DFT results

Formula; Space group; Method; Result; experiment
C4H4CaO6 (calcium tartrate); C2/c, monoclinic; r²SCAN+rVV10 shifted to the HSE06 gap; "index of refraction at 60° to the a-axis for a wavelength of 589 nm 1.60; b-axis refractive index at 589 nm 1.66; n(589 nm) at 28° from c 1.72"; -
CoCrMg30O32; P4/mmm, tetragonal; r²SCAN+U shifted to the HSE06 gap; "real part of the refractive index at 589 nm with the electric field perpendicular to c 1.77; refractive index n in the crystallographic c direction at λ = 589 nm 1.75"; -
Rb2NiPt2S4; Fmmm; r²SCAN+rVV10 shifted to the HSE06 gap; "real part of the refractive index for E ∥ a at 589 nm 2.71; b-axis refractive index at 589 nm 2.63; refractive index n in the crystallographic c direction at λ = 589 nm 2.94"; -
C20H32O6; C2, monoclinic; r²SCAN+rVV10 shifted to the HSE06 gap; "refractive index (589 nm, nearly ⊥ bc plane) 1.55; b-axis refractive index at 589 nm 1.60; n(589 nm) at 8° from c 1.69"; -
C16H15BrN2S2; P-1, triclinic; r²SCAN+rVV10 shifted to the HSE06 gap; "n (λ = 589 nm, E at 22° to b) 1.62; index of refraction at 6° to the a-axis for a wavelength of 589 nm 2.00; n(589 nm) at 29° from c 2.25"; -
Br2F4HfRb2; I4/mmm, tetragonal; r²SCAN+rVV10 shifted to the HSE06 gap; "real part of the refractive index at 589 nm with the electric field perpendicular to c 1.56; refractive index n in the crystallographic c direction at λ = 589 nm 1.67"; -
C8H2O4Br4; C2/m, monoclinic; r²SCAN+rVV10 shifted to the HSE06 gap; "index of refraction at 39° to the a-axis for a wavelength of 589 nm 1.64; n(589 nm) at 49° from c 1.92; b-axis refractive index at 589 nm 2.00"; -
Cl6KMgMn; C2/c, monoclinic; r²SCAN+U+rVV10 shifted to the HSE06 gap; "index of refraction at 31° to the a-axis for a wavelength of 589 nm 1.60; n(589 nm) at 33° from c 1.89; b-axis refractive index at 589 nm 1.95"; -
C10H6Cd2Cl4CuN4O4; C2/c; r²SCAN+rVV10 shifted to the HSE06 gap; "index of refraction at 11° to the a-axis for a wavelength of 589 nm 1.63; b-axis refractive index at 589 nm 1.78; n(589 nm) at 22° from c 1.86"; -
O'-form phosphorus pentoxide; -; r²SCAN+rVV10 shifted to the HSE06 gap; "real part of the refractive index for E ∥ a at 589 nm 1.67; b-axis refractive index at 589 nm 1.61; refractive index n in the crystallographic c direction at λ = 589 nm 1.64"; refractive index = 1.545 (orthorhombic, form of density 3.0 g/cm3)
C5H4ClNO2; P21/c, monoclinic; r²SCAN+rVV10 shifted to the HSE06 gap; "refractive index n in the crystallographic c direction at λ = 589 nm 1.59; b-axis refractive index at 589 nm 1.78; n(589 nm) for E ⊥ bc 2.35"; -
AuBrS2; C2221, orthorhombic; r²SCAN+rVV10 shifted to the HSE06 gap; "real part of the refractive index for E ∥ a at 589 nm 6.28; b-axis refractive index at 589 nm 3.46; refractive index n in the crystallographic c direction at λ = 589 nm 3.21"; -
CsCrP2TeS6; C2; r²SCAN+rVV10 shifted to the HSE06 gap; "refractive index n in the crystallographic c direction at λ = 589 nm 2.20; b-axis refractive index at 589 nm 2.59; n(589 nm) for E ⊥ bc 2.61"; -
CuS7SnTb3; P63, hexagonal; r²SCAN shifted to the HSE06 gap; "real part of the refractive index at 589 nm with the electric field perpendicular to c 2.79; refractive index n in the crystallographic c direction at λ = 589 nm 2.75"; -
C4Fe3O12Rb; C2, monoclinic; r²SCAN+U shifted to the HSE06 gap; "n(589 nm) at 53° from c 1.68; n(589 nm) at 41° from c 1.89; n (λ = 589 nm, E at 24° to b) 1.93"; -
CrF6KMn; P-31c, trigonal; r²SCAN+U shifted to the HSE06 gap; "real part of the refractive index at 589 nm with the electric field perpendicular to c 1.46; refractive index n in the crystallographic c direction at λ = 589 nm 1.43"; -
CdH2SeBr2; Cmc21; r²SCAN+rVV10 shifted to the HSE06 gap; "real part of the refractive index for E ∥ a at 589 nm 2.02; b-axis refractive index at 589 nm 1.98; refractive index n in the crystallographic c direction at λ = 589 nm 2.07"; -
Co3Sb4O6F6; R3; r²SCAN+U shifted to the HSE06 gap; "real part of the refractive index at 589 nm with the electric field perpendicular to c 1.94; refractive index n in the crystallographic c direction at λ = 589 nm 1.95"; -
Cs4Se5U; I4, tetragonal; r²SCAN shifted to the HSE06 gap+SOC; "real part of the refractive index at 589 nm with the electric field perpendicular to c 2.44; refractive index n in the crystallographic c direction at λ = 589 nm 2.43"; -
In2SiF8; C2/m; r²SCAN+rVV10 shifted to the HSE06 gap; "refractive index along c* at a wavelength of 589 nm 1.57; b-axis refractive index at 589 nm 1.59; real part of the refractive index for E ∥ a at 589 nm 1.83"; -
Ag4HgS7Si2; Cc, monoclinic; r²SCAN shifted to the HSE06 gap; "n(589 nm) at 31° from c 2.62; b-axis refractive index at 589 nm 2.65; index of refraction at 33° to the a-axis for a wavelength of 589 nm 2.76"; -
In2GaAs3; I-4m2; r²SCAN+rVV10 shifted to the HSE06 gap; "real part of the refractive index at 589 nm with the electric field perpendicular to c 3.91; refractive index n in the crystallographic c direction at λ = 589 nm 3.92"; -
YOF; Pnma; r²SCAN shifted to the HSE06 gap; "real part of the refractive index for E ∥ a at 589 nm 1.79; b-axis refractive index at 589 nm 1.82; refractive index n in the crystallographic c direction at λ = 589 nm 1.78"; YOF (orthorhombic): refractive index = 1.76 (at 589 nm)
K2NaZn2H5C4O14; P21/c, monoclinic; r²SCAN+rVV10 shifted to the HSE06 gap; "b-axis refractive index at 589 nm 1.52; refractive index along c* at a wavelength of 589 nm 1.64; real part of the refractive index for E ∥ a at 589 nm 1.65"; -
GaTe (gallium telluride); C2/m, monoclinic; r²SCAN+rVV10 shifted to the HSE06 gap; "refractive index along c* at a wavelength of 589 nm 3.35; b-axis refractive index at 589 nm 3.41; real part of the refractive index for E ∥ a at 589 nm 3.59"; -
CrMg2N4Sr; Pmn21, orthorhombic; r²SCAN shifted to the HSE06 gap; "real part of the refractive index for E ∥ a at 589 nm 2.62; b-axis refractive index at 589 nm 2.60; refractive index n in the crystallographic c direction at λ = 589 nm 2.60"; -
MgRuO4; P2/c; r²SCAN shifted to the HSE06 gap; "b-axis refractive index at 589 nm 2.65; n(589 nm) at 28° from c 3.11; index of refraction at 25° to the a-axis for a wavelength of 589 nm 3.40"; -
Li3Tl2RhO6; C2/m; r²SCAN shifted to the HSE06 gap; "refractive index along c* at a wavelength of 589 nm 2.29; real part of the refractive index for E ∥ a at 589 nm 3.04; b-axis refractive index at 589 nm 3.24"; -
RbPbBr3 (rubidium lead bromide); Pnma, orthorhombic; r²SCAN shifted to the HSE06 gap+SOC; "real part of the refractive index for E ∥ a at 589 nm 2.10; b-axis refractive index at 589 nm 2.20; refractive index n in the crystallographic c direction at λ = 589 nm 2.16"; -
NaSr2DyF8; I-4m2; r²SCAN shifted to the HSE06 gap; "real part of the refractive index at 589 nm with the electric field perpendicular to c 1.47; refractive index n in the crystallographic c direction at λ = 589 nm 1.46"; -
Po2RbSc; R-3m, rhombohedral; r²SCAN shifted to the HSE06 gap+SOC; "real part of the refractive index at 589 nm with the electric field perpendicular to c 3.31; refractive index n in the crystallographic c direction at λ = 589 nm 3.08"; -
C4H12Cl4N2Pt; Cmce, orthorhombic; r²SCAN+rVV10 shifted to the HSE06 gap; "real part of the refractive index for E ∥ a at 589 nm 1.84; b-axis refractive index at 589 nm 1.69; refractive index n in the crystallographic c direction at λ = 589 nm 1.83"; -